Calculated properties

HSE06 run on rutile TiO2 (P42/mnm), Re on Ti's site, charge 0, spin 3/2, about D2h symmetry, nucleus: Ti with 6 O at 1.93 to 1.99 Å, 3.58 Å from the atom with the most spin, mean of 4 alike (remark: hardly checked against measurements for such a metal; much of the isotropic part may be the PAW potential's error; the orbital term is left out, and may be large) finished: isotropic part of the ⁴⁷Ti hyperfine tensor = -0.23 MHz
PBEsol on HSE06 geometries run on bixbyite In2O3 (Ia-3), Ti on In's site next to Zn on In's site, charge +1, spin 1/2, on the In site with 6 O at a mean 2.19 Å and the In site with 6 O at a mean 2.19 Å, about C1 symmetry, nucleus: Ti with 6 O at 1.88 to 2.16 Å, part of the defect, 5.7 Å from the atom with the most spin (remark: transition-metal guests' couplings missed their lab check; a lower, rearranged state exists) finished: isotropic part of the ⁴⁷Ti hyperfine tensor = 0.22 MHz, axial component of the ⁴⁷Ti hyperfine tensor, (A∥ − a_iso)/2 = -0.03 MHz
DD-PBE0 on HSE06 geometries run on monoclinic ZrO2, defect pair of a C dopant on an O site and a Ti dopant on a Zr site, charge -1, spin 1/2, on the O site with 4 Zr at a mean 2.21 Å, about C1 symmetry, nucleus: Ti with 6 O at 1.91 to 2.42 Å and 1 C at 1.99 Å, part of the defect, 1.99 Å from the atom with the most spin (remark: transition-metal guests' couplings missed their lab check; this charge is never the stable one; much of the isotropic part may be the PAW potential's error; the orbital term is left out, and may be large) finished: isotropic part of the ⁴⁷Ti hyperfine tensor = 1.78 MHz
PBEsol on HSE06 geometries run on HfSiO4 (I4_1/amd), defect pair of a P dopant on a Si site and a Ti dopant on a Hf site, charge -1, spin 1, about Cs symmetry, nucleus: Ti with 7 O at 2.13 to 2.46 Å, part of the defect and with the most spin (remark: transition-metal guests' couplings missed their lab check; much of the isotropic part may be the PAW potential's error; the orbital term is left out, and may be large) finished: isotropic part of the ⁴⁷Ti hyperfine tensor = 33.5 MHz